Compound & Space group & Theory & Static dielectric constant \\
\hline
MgScGaO4 & Imma & DFT (PBEsol) & 13 \\